Calculated properties

At the DFT-r2SCAN level, BaMg$_{2}$(PO$_{4}$)$_{2}$ in R$\bar{3}$, #148 shows a modulus of elasticity in shear of 56 GPa and a modulus of elasticity of 135 GPa.

According to DFT-r2SCAN, hexagonal Mn$_{3}$Ga has a modulus of elasticity in shear of 62 GPa and a modulus of elasticity of 149 GPa.

According to r²SCAN+rVV10, Si$_{2}$BP in I$\bar{4}$2d, #122 has a modulus of elasticity in shear of 106 GPa and a modulus of elasticity of 248 GPa.

At the r²SCAN+U level, alpha-V$_{2}$O$_{5}$ in Pmmn, #59 shows a modulus of elasticity in shear of 35 GPa and a modulus of elasticity of 88 GPa.

According to DFT-r2SCAN, Ca$_{2}$(O$_{2}$)F$_{2}$ in Cmce, #64 has a modulus of elasticity in shear of 33 GPa and a modulus of elasticity of 89 GPa.

According to r²SCAN+U, In3VO6 in R3 has a modulus of elasticity in shear of 57 GPa and a modulus of elasticity of 154 GPa.

According to DFT-r2SCAN, tetragonal WSi2 in I4/mmm has a modulus of elasticity in shear of 208 GPa and a modulus of elasticity of 482 GPa. When it is measured, the shear modulus is 204 GPa and the Young's modulus is 468 GPa.

At the DFT-r2SCAN level, WCoB in Pnma, #62 shows a modulus of elasticity in shear of 215 GPa and a modulus of elasticity of 536 GPa.

According to DFT-PBEsol, Sm$_{2}$Co$_{2}$Ga in Immm, #71 has a modulus of elasticity in shear of 30 GPa and a modulus of elasticity of 83 GPa.

At the DFT-r2SCAN level, γ-TeO$_{2}$ shows a modulus of elasticity in shear of 29 GPa and a modulus of elasticity of 65 GPa. Measurements on TeO2 (P41212) find a Young's modulus of 45 GPa. Measurements on TeO2 (paratellurite, P41212) find a shear modulus of 20.4 GPa (298 K, isotropic average).

At the r²SCAN+D4 level, S$_{2}$Br$_{2}$ in Aea2, #41 shows a modulus of elasticity in shear of 6 GPa and a modulus of elasticity of 14 GPa.

At the r²SCAN+rVV10 level, PbS$_{2}$ in P$\bar{3}$m1, #164 shows a modulus of elasticity in shear of 15 GPa and a modulus of elasticity of 39 GPa.

At the r²SCAN+rVV10 level, Li$_{2}$CuSb in F$\bar{4}$3m, #216 shows a modulus of elasticity in shear of 41 GPa and a modulus of elasticity of 100 GPa.

According to DFT-r2SCAN, Ti$_{2}$Zn$_{2}$In in P4/m, #83 has a modulus of elasticity in shear of 51 GPa and a modulus of elasticity of 131 GPa.

At the DFT-r2SCAN level, FeGaAl in Pmmm, #47 shows a modulus of elasticity in shear of 72 GPa and a modulus of elasticity of 177 GPa.

At the DFT-r2SCAN level, ZnAlAsSe in Pmm2, #25 shows a modulus of elasticity in shear of 36 GPa and a modulus of elasticity of 91.9 GPa.

According to DFT-r2SCAN, SrAg$_{8}$Ga$_{4}$ in I4/mmm, #139 has a modulus of elasticity in shear of 20 GPa and a modulus of elasticity of 56 GPa.

According to DFT-r2SCAN, Sc$_{5}$O$_{7}$ in C2/m, #12 has a modulus of elasticity in shear of 93.7 GPa and a modulus of elasticity of 242 GPa.

At the DFT-r2SCAN level, Zr$_{5}$Co in Cmcm, #63 (treated as non-magnetic) shows a modulus of elasticity in shear of 40.7 GPa and a modulus of elasticity of 109 GPa.

According to DFT-r2SCAN, CuNi$_{3}$O$_{6}$ in Cmmm, #65 has a modulus of elasticity in shear of 80 GPa and a modulus of elasticity of 214 GPa.

According to r²SCAN+rVV10, In$_{5}$P$_{3}$S$_{3}$ in Pmm2, #25 has a modulus of elasticity in shear of 18 GPa and a modulus of elasticity of 46 GPa.

At the DFT-r2SCAN level, Sr$_{5}$FeMo$_{4}$O$_{15}$ in C2/m, #12 shows a modulus of elasticity in shear of 91 GPa and a modulus of elasticity of 235 GPa.

At the DFT-r2SCAN level, NaCl-type CeO (treated as non-magnetic) shows a modulus of elasticity in shear of 83.7 GPa and a modulus of elasticity of 213 GPa.

According to DFT-r2SCAN, Ca$_{3}$LaCr$_{2}$Ti$_{2}$O$_{12}$ in P1, #1 has a modulus of elasticity in shear of 107 GPa and a modulus of elasticity of 271 GPa.